First-principles data

r2SCAN predicts that Sr3Lu4O9 (space group R3) has a Sr phonon band center of 136 cm⁻¹, a Lu phonon band center of 144 cm⁻¹ and an O phonon band center of 377 cm⁻¹.

r2SCAN+U predicts that MnTeO3 (space group Pnma) has a Mn phonon band center of 168 cm⁻¹, a Te phonon band center of 182 cm⁻¹ and an O phonon band center of 392 cm⁻¹.